Calculated properties

| Crystal | Symmetry | Case | Method | Remark | Result |
|---|---|---|---|---|---|
| MgGa2Se3Te | P1 | - | r²SCAN+D3(BJ)-ATM | - | average ε_∞ 6.296; long-wavelength refractive index n_∞ averaged over polarisation directions 2.509 |
| ScSbFe2O6 | R3 | - | DFT-r2SCAN | not the ground state | N(E) within ~0.2 eV of E_F 0.426 states/eV per atom; spin polarisation in the vicinity of the Fermi level -99.99 %; largest local magnetic moment (spin contribution) 3.576 Bohr magnetons |
| cobalt phosphosulfide | Pmn2_1 | under uniaxial strain of -2% in the [100] direction | DFT-PBEsol | - | energy difference ΔE with respect to the unstrained lattice 4.043 meV atom⁻¹; uniaxial normal stress (compression negative) -4.941 GPa |
| SrPtGa3 | I4mm | - | DFT-PBEsol | - | elastic stiffness constant C33 131.9 GPa; elastic stiffness constant C44 35.14 GPa; ħω_p (directional average) 5.564 eV; ab-plane unscreened plasma frequency 5.899 eV; Drude ħω_p (c-axis component) 4.823 eV; ⟨ρλ⟩ (orientational average) 12.24 10⁻¹⁶ Ω m² |
| LaInF6 | Fm-3m | -1% biaxial strain in the (001) plane | DFT-r2SCAN | - | mass per unit volume 3.633 g/cm3; average nearest-neighbor distance ⟨d_NN⟩ 2.094 Å; distance from fluorine to the closest atom in its first coordination shell 2.058 Å; maximum first-shell bond length around fluorine 2.336 Å; strain perpendicular to the (001) plane 0.191 % |
| Ca3PIBr2 | P4/mmm | on the lattice of Ca3AsIBr2 | DFT-r2SCAN | - | lowest optical-branch frequency at the BZ center (negative for an imaginary mode) 17.13 1/cm; average ε_∞ 4.642; long-wavelength refractive index n_∞ averaged over polarisation directions 2.155 |
| Rb2NaCaF6 | Fm-3m | at 12 GPa | DFT-r2SCAN | - | volume per atom 14.2 Å^3/atom |
| CoPt2NiAl4 | Cmmm | - | DFT-HSE06 | - | calculated bandgap energy 0.00 eV |